DFT results

LuRh4B4 (P42/nmc), r2SCAN structure
functional: r2SCAN with spin–orbit coupling + Boltzmann transport with a constant mean free path
remark: the same calculation in r2SCAN missed its lab check
ordinary weak-field Hall coefficient at 295 K (negative if electron-like) (field along a): -0.348 ×10⁻¹⁰ m³/C
ordinary weak-field Hall coefficient at 295 K (negative if electron-like) (field along c): -2.52 ×10⁻¹⁰ m³/C
ordinary weak-field Hall coefficient at 295 K (negative if electron-like) (averaged over directions): -1.07 ×10⁻¹⁰ m³/C

CF2 adsorbed on fluorinated rutile TiO2(110), with 5.2 terminal F and 5.2 bridging F per nm², coverage 0.87 per nm², intact
functional: rev-vdW-DF2//r2SCAN+rVV10
remark: not checked against measurements; depends on the slab's thickness; the surface is metastable, as it has a lower form; at best metastable, as a reacted form is lower in r2SCAN+rVV10
adsorption energy (negative if bound): -0.17 eV

wurtzite ZnO (#186), fluorine incorporated on the oxygen sublattice complexed with a zinc monovacancy (FO–VZn), charge 0, spin 1/2, about C1 symmetry, nucleus: O with 4 Zn at 1.96 to 1.99 Å, 3.02 Å from the atom with the most spin
functional: r2SCAN on HSE06 geometries
remark: in a test radical the isotropic part was over 25% off the all-electron value
isotropic ¹⁷O hyperfine coupling a: -3.58 MHz
axial ¹⁷O hyperfine coupling b (A∥ = a + 2b): -6.59 MHz

Cu(111) with adsorbed CH2C(C)OH
functional: rev-vdW-DF2
remark: this method missed its lab check
formation energy (against CH4(g), H2O(g) and H2(g)): 5.13 eV

amorphous mixed oxide of indium, gallium and zinc in the atomic proportions 1:3:2, O vacancy holding one H (charge 0; as H on metal; the missing O was bonded to 2 Ga and 1 Zn; nearest metals Ga at 1.8 Å, Ga at 1.9 Å, Zn at 2.6 Å, Ga at 3.5 Å and Zn at 3.6 Å)
functional: HSE06 on r2SCAN geometries
remark: not checked against measurements; a learned potential made the glass; this form is never the stable one in HSE06
standard deviation of the whole ESR pattern from In, Ga and H hyperfine splittings: 50.6 mT
standard deviation of the whole ESR pattern from In, Ga and H hyperfine splittings (without the nucleus that adds most): 35.7 mT
participation ratio of the spin (as a share of a cell of about 170 atoms): 0.045

MgAl2O4 spinel (#227), chromium interstitial (Cr_i)
functional: r²SCAN
remark: a lower state may be missing
local moment on the Cr atom (charge +4, in its PAW sphere): 1.88 μB
local moment on the Cr atom (charge +3, in its PAW sphere): 2.61 μB
local moment on the Cr atom (charge +2, in its PAW sphere): 3.33 μB
local moment on the Cr atom (charge +1, in its PAW sphere): 3.83 μB
local moment on the Cr atom (charge 0, in its PAW sphere): 3.10 μB
local moment on the Cr atom (charge -1, in its PAW sphere): 2.49 μB

gas-phase dissociative ionization e⁻ + SnCl3(SMe) → SnCl3 + SMe⁺ + 2 e⁻
functional: B2GP-PLYP-D3(BJ)//ωB97X-D3(BJ)
remark: not checked against measurements
thermochemical threshold energy at 0 K: 11.88 eV

vitreous ZrO2, reaction Zr-O + NH3 → Zr-NH2 + H-O of one molecule with one Zr-O bond, at one 2.18 Å bond picked for a low product, with the attacked Zr bonded to 6 O, and the leaving O to 4 Zr at angles of 100°, 103° and 106° to the bond, in the product
functional: r2SCAN+rVV10
remark: a learned potential made the glass; other bonds change too; the attacked bond doesn't fully break
distance from the attacked Zr to the leaving O: 2.29 Å
distance from the attacked Zr to the molecule's N: 2.24 Å
distance from the molecule's N to the transferred H: 3.43 Å
distance from the leaving O to the transferred H: 1.00 Å